We ran r²SCAN+rVV10 on the reaction WF6 → WF5* + F* (dissociative adsorption) on (0001) face of ruthenium with 0.25 monolayer of atomic oxygen in a (2×2) superstructure on threefold hcp sites (1.01 nm² surface cell) (remark: this method missed its lab check on barriers; the saddle covers only part of the step) and found that its activation barrier (from an intermediate) is 0.29 eV, its transition-state energy (relative to the separated reactants) is -0.95 eV, its reverse barrier is 0.07 eV and its overall barrier (largest rise from any state to a later one) is 0.29 eV.

When bromine replacing nitrogen in h-boron nitride [P6₃/mmc, No. 194] is calculated with DD-RSH-CAM, the transition level above valence band (+2/+1) is 2.82 eV, the transition level below conduction band (+2/+1) is 3.91 eV, the transition level above valence band (+1/0) is 3.23 eV, the transition level below conduction band (+1/0) is 3.50 eV, the transition level above valence band (0/-2) is 5.67 eV and the transition level below conduction band (0/-2) is 1.06 eV.